[HISS] oxygen vacancy (V_O) close to the interface between amorphous HfO₂ and amorphous In₃GaZn₂O₈, 0.1 Å from interface 1 on the amorphous HfO₂ side (remark: one site in one model; one charge is only metastable; the defect moves or rebonds away from this site; a lower structure may be missing; the same calculation in HSE06 missed its lab check): (+2/0) charge transition level above the a-In₃GaZn₂O₈ VBM = 3.56 eV
[PW6B95-D3(BJ)//ωB97X-D3(BJ)] gas-phase protolysis Pt(MeCp)(CH3)2(NH2) + NH3 → Pt(MeCp)(CH3)(NH2)2 + CH4 (remark: the same calculation in ωB97M-V missed its lab check on transition metals' reaction enthalpies): molar reaction enthalpy ΔrH at T = 298 K = 26.4 kJ mol⁻¹
[ωB97M-V/SMD//B3LYP-D4] Si(OH)₃-Si(SiH₃)(GeH₃)₂ SiGe cluster model with its Si-Si bond oxidized by HO₂⁻ in aqueous solution, 3 additional explicit water molecules, 1 M etchant, stepwise oxidation (remark: this method missed its lab check): activation free energy at 25 °C (largest rise from the reactants or any earlier minimum) = 35.0 kJ mol⁻¹, log10 of the pseudo-first-order Eyring rate constant per bond in s⁻¹ at 25 °C and 1 mol/L etchant = 6.7, log10 of the dilute-limit bimolecular TST rate constant per bond in M⁻¹ s⁻¹ at 25 °C = 9.9
[r²SCAN molecular dynamics] H/Mo(110) at a coverage of 28.6 atoms/nm², recoil ejection of H from the surface, single recoil event of 2.838 eV, outermost H knocked outward at 0° to the surface normal, 1 H-Mo bond to the substrate, 0.84 nm² supercell at 0 K: increase in potential energy at t = 2.45 fs = 0.91 eV, increase in potential energy at t = 5.79 fs = 2.00 eV, increase in potential energy at t = 10.91 fs = 2.43 eV, increase in potential energy at t = 18.14 fs = 2.58 eV, increase in potential energy at t = 28.68 fs = 2.61 eV, increase in potential energy at t = 40.38 fs = 2.62 eV
[HISS] 4H-SiC (P63mc), C on Si's site next to Cl on C's site, on the hexagonal site of C and the quasi-cubic site of Si, net spin 0 μB at charge +1 and 1 μB at charge 0 (remark: such barriers missed their lab check, and real ones can be far lower): classical electron-capture energy barrier from the crossing of the configuration-coordinate curves, initial charge +1 = 0.00 eV, Marcus-theory energy barrier to electron capture, initial charge +1 = 0.00 eV, Marcus-theory energy barrier to hole capture, initial charge 0 = 1.72 eV
[optB88-vdW//rev-vdW-DF2] the reaction SiCl2* → SiCl* + Cl* on Si-terminated Mo3Si(110) precovered with 14.8 F per nm², 1.35 nm² cell (remark: not checked against measurements; the surface itself rearranges; the layer rearranges into a lower form than its reference; the layer rearranges into a higher form than its reference, and a lower one may exist; the layer has a lower arrangement that the search missed; may include a further rebuilding of the surface): ΔE of reaction with adsorbates at infinite separation = 0.07 eV
[r²SCAN+rVV10] (2×1) Si(001) with H termination everywhere else, band of the rock of SiH3 bonded to Si (2 modes per cell) at the reacting site after the step SiH3CH3(g) → SiH3* + CH3* (at the two atoms of one dimer (bare Si and bare Si)), slab model with a cell area of 2.4 nm² (remark: the product may have lower forms): intensity-weighted mean harmonic frequency = 517 1/cm, vibrational wavenumber in the harmonic approximation with hydrogen exchanged for deuterium = 417 1/cm
[DFT (r2SCAN)] interstitial H near the SiO₂/Si(001) interface under 1.5% biaxial compressive strain, 1.4 Å into the amorphous SiO2 from interface 1, bonded to 1 Si at charge +1, bonded to 1 O at charge -1, Fermi level at the VBM of Si, against H2 molecules (remark: one site in one model; its rebonding leaves an atom further out short of a bond; the H stays a proton, with its electrons on the stack's own atoms; not checked against measurements): defect formation energy in charge state 0 = 0.82 eV, defect formation energy in charge state -1 = 1.67 eV
[optB88-vdW on rev-vdW-DF2 geometries] bare CoSi2(111), ending in a Si-Co-Si trilayer, ordered monolayer of the amine C8H19N (R-NH2 → RNH2*, R = octyl), 3.28 molecules per nm², 2 per cell (remark: not checked against measurements; noisy by about 0.05 eV): work function Φ of the uncoated substrate = 5.32 eV
[r²SCAN+rVV10] one V atom on a free-standing 1H-WSe₂ sheet with a WSe3 vacancy complex cut from the top side, three Se neighbours of the missing W being absent, relaxed adsorption configuration, approached from below: electrons lost by V according to Bader charge analysis = 1.11 e, Hirshfeld moment on V = 0.93 μ_B, total magnetic moment = 1 μ_B, d_min(V–Se) = 2.39 Å, d_min(V–W) = 2.92 Å
[r²SCAN+rVV10] hydroxylated hexagonal La2O3(0001), with 10.0 OH per nm², band of the Hf-O stretch of OH bonded to Hf and two La (mixed with the skeletal bend at La bonded to eight O; one mode per cell) at the reacting site before the step O-HfCl3* + H2O → O-HfCl2(OH)* + HCl (earlier: HfCl4 binds at O-H and loses Cl as HCl), 1.2 nm² cell (remark: such values missed their lab check in r2SCAN+rVV10; one of several forms of this termination): harmonic vibrational wavenumber ν̃ = 470 1/cm
[PBE0-D4//rev-vdW-DF2] solid B3N3Cl6 (SMILES ClB1N(Cl)B(Cl)N(Cl)B(Cl)N1Cl), molecular crystal, space group R3, 1 formula unit per primitive cell (remark: the same calculation in rev-vdW-DF2 missed its lab check on differences between like compounds): vibrationless sublimation energy Δ_subE at 0 K = 97.7 kJ mol⁻¹, subl. enthalpy (298 K) = 93.0 kJ mol⁻¹, D4 dispersion contribution to the static sublimation energy = 109.5 kJ mol⁻¹